{"formula": "the reaction N2H4* → NH2NH* + H* on Ru(0001) precovered with 1.3 dmbd per nm²", "case": "1.59 nm² cell, dmbd: 2,3-dimethylbutadiene", "xc": "harmonic transition-state theory on RPBE//rev-vdW-DF2", "remark": "any barrier to entering the layer is left out", "log10 γ (reaction probability per gas-phase collision with the surface, no blocking by the layer, 300 °C)": -6.3}